Simulation summary

cubic perovskite CaSnO3 (Pm-3m, No. 221), at 10 GPa by HSE06@PBE -> computed bandgap 4.31 eV [experiment: CaSnO3 (orthorhombic perovskite) at ambient pressure: band gap = 4.4 eV]
B2AlSb3 (P3m1) by DFT (LDA) -> computed bandgap 0.00 eV
monoclinic In4S3Se3 (P2/m, No. 10) by DFT (LDA) -> heat of formation -0.57 eV per atom
Sn4Ge4Se7Te (Pm) by DFT (LDA) -> harmonic average of the effective mass of holes over crystal directions 0.456 m_e
tetragonal tungsten titanium nitride W4TiN5 (I4/m, No. 87), at 3 GPa by DFT (PBE) -> DOS near EF (about ±0.2 eV) 0.484 states/eV per atom
monoclinic GeBiSbTe4 (C2/m, No. 12), -2.4% equibiaxial strain in (001) by MACE-MPA-0 (machine-learned potential) -> energy difference ΔE with respect to the unstrained lattice 5.883 meV/atom, mean in-plane stress σ∥ (positive = tensile) -1.261 GPa
WMoO6, sheet, +0.75% biaxial strain in its plane by PBEsol+U (remark: doubtful) -> valence band maximum below the vacuum level 7.89 eV
LiAg3Ir2O6 (C2/m) by DFT (PBEsol) -> DOS near EF (about ±0.4 eV) 0.483 states/eV per atom, spin polarization near the Fermi level -39.38 %, maximum local spin moment 0.616 μ_B